Computed values

ordered AuBr₀.₅I₀.₅ [P4̄2₁m], at 1 gigapascals
functional: rVV10
volume: 29.2 Å³ per atom

NiMnBaSbAs [C222₁]
functional: HSE06
theoretical band gap: 0.00 eV

cubic antiperovskite Sr₃GeO
functional: HSE06
theoretical band gap: 0.29 eV

NiPtCo₂Cu₂ [P4/mmm]
functional: AM05
theoretical band gap: 0.00 eV

Ni₂Nb [P6/mmm]
functional: MACE-MPA-0 (machine-learned potential)
volume: 13.2 Å³ per atom

Hf3SSe3Te2 [P3m1]
functional: BEEF-vdW
volume: 28.8 Å³ per atom

BSe [P3̄m1]
functional: HSE06
remark: doubtful: it includes the strain energy of another functional's geometry
energy relative to the R-3m structure: 0.13 meV/atom

NaGeSb [P3m1]
functional: WC
lowest optical phonon at the zone centre (negative if imaginary): 100.0 cm⁻¹

C2HgN2S2 [C2/m], at 2 GPa
functional: HSE06+BSE
binding energy of the lowest direct exciton: 0.833 eV
refractive index at 589 nm with excitons: 2.258

Cd₂Ge₂AsP₃ [C2], -1% [100] uniaxial strain
functional: GGA-PBEsol
theoretical band gap: 0.53 eV

InS₃ [P1]
functional: rVV10
electron effective mass: 0.38 electron masses

TiPd7 [Fm-3m], +1.5% biaxial strain in the (001) plane
functional: SCAN+rVV10
density of states within about 0.2 eV of the Fermi level: 1.030 states/eV per atom